DFT results

Formula & Symmetry & System & Theory & Remark & Substitutional energy [eV] \\
\hline
tellurobismuthite (Bi2Te3) & - & Sb_{Te} center (3-fold site), 1 in 21 & DFT (LDA) & doubtful: it includes the strain energy of another functional's geometry & 0.7 \\
tetragonal Al8Si & I4/mmm, No. 139 & Cd_{Al} center (next to 10 Al and 2 Si), 1 in 64 & DFT-PBEsol & - & 0.6 \\
Heusler TiCo2Al & - & Ir_{Co} center, 1 in 16 & DFT-PBEsol & - & -0.6 \\
orthorhombic Cu3Al & Pmmn, No. 59 & Au_{Al} center, 1 in 8 & DFT (r2SCAN) & - & 0.8 \\
triclinic ZnMnSiO5 & P-1, No. 2 & Ta_{Mn} center (site 1 of 2), 1 in 4 & vdW-DF2 & not the ground state; doubtful: it includes the strain energy of another functional's geometry & -4.5 \\
LaYAuSi3 & Fmmm & Cd substituting for Au, 1 in 4 & DFT-PBEsol & - & 1.6 \\
tetragonal Mg9InSn2 & P4/mmm, No. 123 & Tl_{In} center, 1 in 4 & DFT-PBEsol & - & 0.1 \\
tetragonal Zr2Si & I4/mcm, No. 140 & Sb_{Si} center, 1 in 8 & MACE-MPA-0 (machine-learned potential) & - & 0.8 \\
LaYPdCu & F-43m & Ni substituting for Cu, 1 in 8 & MACE-MPA-0 (machine-learned potential) & - & -0.2 \\
orthorhombic InGaPSb & I2_12_12_1, No. 24 & As_{P} center, 1 in 8 & DFT-PBEsol & - & 0.1 \\
orthorhombic AgCu7 & Cmmm, No. 65 & In_{Ag} center, 1 in 4 & hybrid DFT (HSE06) & doubtful: it includes the strain energy of another functional's geometry & -0.3 \\
tetragonal Ca2PdZn4Si3 & P-4m2, No. 115 & Cd_{Ca} center, 1 in 8 & DFT (r2SCAN) & - & 2.5 \\
beta-MoGe2 & - & Al_{Ge} center, 1 in 18 & DFT (r2SCAN) & - & -0.6 \\
TiAl2 & Cmmm & Co substituting for Al (site 3 of 3), 1 in 24 & r2SCAN+rVV10 & - & 0.8 \\
stannite Cu2CdSnSe4 & - & Si_{Se} center, 1 in 16 & DFT (LDA) & doubtful: it includes the strain energy of another functional's geometry & 2.1 \\
pyrite-type PdN2 & Pa-3, No. 205 & Br_{N} center, 1 in 32 & DFT-PBEsol & doubtful & 3.1 \\